Formula, Space group, Method, CIE 1976 lightness, a*, CIE b*, "CIE 1976 a,b chroma"
orthorhombic VRu6Ga5, Immm, DFT (r2SCAN), 77, 1, -2, 2